DFT results

Calculations on the reaction O-Hf(NEtMe)3* + iPrOH → O-Hf(NEtMe)2(OiPr)* + HNEtMe (co-reactant's ligand exchange; following O-H* + Hf(NEtMe)4 → O-Hf(NEtMe)3* + HNEtMe; the grafted Hf is bonded to one O and one OH of the surface) on SiO₂(101) surface (α-cristobalite) bearing 4.9 OH/nm² as single silanols (lateral cell area of 1.63 nm²) with r2SCAN+rVV10 (remark: the saddle covers only part of the step) yield a Hf-O distance at the transition state (a bond that the reaction forms) of 2.31 Å, a H-O distance at the transition state (a bond that the reaction forms) of 2.62 Å, a H-N distance at the transition state (a bond that the reaction forms) of 1.27 Å, a O-H distance at the transition state (a bond that the reaction breaks, shorter of two) of 0.98 Å, a O-H distance at the transition state (a bond that the reaction breaks, longer of two) of 1.23 Å and a Hf-N distance at the transition state (a bond that the reaction breaks) of 2.19 Å.
With r2SCAN+rVV10, we obtain for the reaction HfCp(NMe2)3 → Hf(C5H5)(NMe2)2* + NMe2* (dissociative adsorption) on bare m-HfO₂(1̄11) (lateral cell area of 1.31 nm²) (remark: the saddle covers only a later part of the step; the saddle may be that of another motion) a Hf-O distance at the transition state (a bond that the reaction forms) of 2.01 Å, a N-Hf distance at the transition state (a bond that the reaction forms) of 2.16 Å, a Hf-N distance at the transition state (a bond that the reaction breaks) of 3.28 Å and a lower bound on the transition state's imaginary frequency of 34 cm-1.